Computed values

[GGA-PBEsol] pyrochlore Lu2Hf2O7 in Fd-3m, No. 227: compression modulus = 182 GPa
[GGA-PBEsol] Ba2Hf2SiCl5 in Immm, No. 71: atomic volume = 25.3 Å3/atom
[MACE-MPA-0 (machine-learned potential)] barium lead hafnium oxide (BaPbHf2O6) in I4mm, No. 107: atomic volume = 14.8 Å3/atom
[GGA-PBEsol] cadmium mercury sulfide (Cd5HgS6) in P3m1, No. 156: calculated Eg^dir = 0.608 eV